Simulation summary

According to DFT-r2SCAN, As in Si(001) (strain +4%, Δμ_Br = −0.49 eV) has a surface energy of 0.782 J/m², a clearing potential of -1.12 eV, a mean surface stress of 0.125 N/m and a distance to a phase boundary of 0.58 eV.
At the DFT-r2SCAN level, Ge in Si(001) (strain +1%, Δμ_As = −0.05 eV) shows a surface energy of 0.500 J/m², a clearing potential of -0.936 eV, a mean surface stress of 1.95 N/m, a distance to a phase boundary of 0.89 eV and a segregation energy of -0.0166 eV.